Simulation summary

When cubic Ba$_2$PrRuO$_6$ (Fm$\bar{3}$m, cubic) is calculated with DFT (r2SCAN) (remark: has imaginary modes), the most imaginary phonon frequency is -92 cm-1 and the highest phonon frequency is 775 cm-1. We ran DFT (r2SCAN) on monoclinic AgAs$_3$O$_8$ (C2/m, monoclinic) (remark: has imaginary modes) and found that its most imaginary phonon frequency is -45 cm-1, its highest phonon frequency is 969 cm-1 and its highest longitudinal phonon frequency at gamma is 969 cm-1. When β-AgBiSe$_2$ is calculated with DFT (r2SCAN) (remark: has imaginary modes), the most imaginary phonon frequency is -29 cm-1, the highest phonon frequency is 169 cm-1 and the highest longitudinal phonon frequency at gamma is 160 cm-1. When hexagonal BaPdO$_3$ (P6$_3$/mmc, hexagonal) is calculated with DFT (r2SCAN) (remark: has imaginary modes), the most imaginary phonon frequency is -55 cm-1, the highest phonon frequency is 613 cm-1 and the highest longitudinal phonon frequency at gamma is 609 cm-1. When orthorhombic LaAuS$_2$ (Pnnm, orthorhombic) is calculated with r2SCAN+rVV10 (remark: has imaginary modes), the most imaginary phonon frequency is -18 cm-1 and the highest phonon frequency is 342 cm-1. We ran DFT (r2SCAN) on orthorhombic AgSnAsS$_4$ (Imma, orthorhombic) (remark: has imaginary modes) and found that its most imaginary phonon frequency is -108 cm-1 and its highest phonon frequency is 340 cm-1. We ran r2SCAN+rVV10 on rhombohedral Ge$_4$Sb$_2$Te$_7$ (R$\bar{3}$m, rhombohedral) (remark: has imaginary modes) and found that its most imaginary phonon frequency is -80 cm-1. We ran DFT (r2SCAN) on Bi(TeO3)F (P21/m) (remark: has imaginary modes) and found that its most imaginary phonon frequency is -42 cm-1, its highest phonon frequency is 811 cm-1 and its highest longitudinal phonon frequency at gamma is 805 cm-1. We ran DFT (r2SCAN) on Gd2Ti2O7 (C2/m) (remark: has imaginary modes) and found that its most imaginary phonon frequency is -32 cm-1, its highest phonon frequency is 919 cm-1 and its highest longitudinal phonon frequency at gamma is 919 cm-1. When monoclinic BaSn$_2$O$_3$ (C2/m, monoclinic) is calculated with r2SCAN+rVV10 (remark: has imaginary modes), the most imaginary phonon frequency is -52 cm-1, the highest phonon frequency is 622 cm-1 and the highest longitudinal phonon frequency at gamma is 615 cm-1. We ran DFT (r2SCAN) on trigonal Ba$_3$HfTi$_2$O$_9$ (P$\bar{3}$m1, trigonal) (remark: has imaginary modes) and found that its most imaginary phonon frequency is -111 cm-1 and its highest phonon frequency is 783 cm-1. When α-TbB$_3$O$_6$ is calculated with DFT (r2SCAN) (remark: has imaginary modes), the most imaginary phonon frequency is -21 cm-1, the highest phonon frequency is 1583 cm-1 and the highest longitudinal phonon frequency at gamma is 1583 cm-1. We ran DFT (r2SCAN) on monoclinic Bi$_2$CrS$_4$ (C2/m, monoclinic) (remark: has imaginary modes) and found that its most imaginary phonon frequency is -133 cm-1. We ran DFT (r2SCAN) on CaGaNbO5 (C2/c) (remark: has imaginary modes) and found that its most imaginary phonon frequency is -78 cm-1 and its highest phonon frequency is 889 cm-1. When trigonal Ba$_3$ZnGe$_2$O$_8$ (P$\bar{3}$m1, trigonal) is calculated with DFT (r2SCAN) (remark: has imaginary modes), the most imaginary phonon frequency is -61 cm-1, the highest phonon frequency is 874 cm-1 and the highest longitudinal phonon frequency at gamma is 873 cm-1. We ran DFT (r2SCAN) on barite-type BaCrO$_4$ (remark: has imaginary modes) and found that its most imaginary phonon frequency is -35 cm-1, its highest phonon frequency is 1016 cm-1 and its highest longitudinal phonon frequency at gamma is 1016 cm-1. We ran DFT (r2SCAN) on SrBi(BO3)2 (C2/c) (remark: has imaginary modes) and found that its most imaginary phonon frequency is -270 cm-1. We ran DFT (r2SCAN) on Ag2Rh2TiS6 (C2/m) (remark: has imaginary modes) and found that its most imaginary phonon frequency is -174 cm-1, its highest phonon frequency is 349 cm-1 and its highest longitudinal phonon frequency at gamma is 349 cm-1. When tetragonal MnSbF$_4$ (I4$_1$/amd, tetragonal) is calculated with r2SCAN+U (remark: has imaginary modes), the most imaginary phonon frequency is -36 cm-1. When cubic perovskite RbPbF3 (Pm-3m) is calculated with DFT (r2SCAN) (remark: has imaginary modes), the most imaginary phonon frequency is -95 cm-1, the highest phonon frequency is 444 cm-1 and the highest longitudinal phonon frequency at gamma is 372 cm-1. We ran r2SCAN+U on tetragonal Ag$_5$CoF$_8$ (I$\bar{4}$, tetragonal) (remark: has imaginary modes) and found that its most imaginary phonon frequency is -199 cm-1, its highest phonon frequency is 427 cm-1 and its highest longitudinal phonon frequency at gamma is 406 cm-1. We ran DFT (r2SCAN) on monoclinic AgZrVO$_5$ (C2/c, monoclinic) (remark: has imaginary modes) and found that its most imaginary phonon frequency is -51 cm-1, its highest phonon frequency is 946 cm-1 and its highest longitudinal phonon frequency at gamma is 918 cm-1. We ran DFT (r2SCAN) on Ba2BiScTi2O9 (Cmmm) (remark: has imaginary modes) and found that its most imaginary phonon frequency is -208 cm-1 and its highest phonon frequency is 807 cm-1. We ran r2SCAN+rVV10 on triclinic CaPS$_4$ (P$\bar{1}$, triclinic) (remark: has imaginary modes) and found that its most imaginary phonon frequency is -24 cm-1, its highest phonon frequency is 651 cm-1 and its highest longitudinal phonon frequency at gamma is 651 cm-1.